* CsAs (P6̄2m, no. 189): r2SCAN+rVV10 V/N 43.0 Å³ per atom
* Mg2Pt3CuBi3 (P3m1): r2SCAN+rVV10 V/N 21.6 Å³ per atom